* an O dangling bond (backed by one Si) near the interface of SiO2 on Si(110), 5.7 Å into the amorphous SiO2 from interface 1, total charge 0, reaction: O-H + H′2 → O-H′ + HH′: HSE06 + transition-state theory with a kT/h prefactor (remark: one path at one site in one model; this method missed its lab check) log10 of the zero-point-corrected forward rate per second (at 125 °C) -21.9, log10 of the zero-point-corrected forward rate per second (at 400 °C) -7.5, log10 of the zero-point-corrected reverse rate per second (at 125 °C) -22.0, log10 of the zero-point-corrected reverse rate per second (at 400 °C) -7.5
* a Si dangling bond (backed by three C) near the interface of SiO2 on the polar faces of 4H-SiC (model 3), 0.6 Å into the 4H-SiC from interface 1, the Si face, (0001), of 4H-SiC against SiO2, total charge 0, reaction: Si-H → bare Si + H on a nearby anion: r2SCAN + transition-state theory with a kT/h prefactor (remark: one path at one site in one model; the same calculation in HSE06 missed its lab check) log10 of the zero-point-corrected forward rate per second (at 125 °C) -27.8, log10 of the zero-point-corrected forward rate per second (at 400 °C) -11.0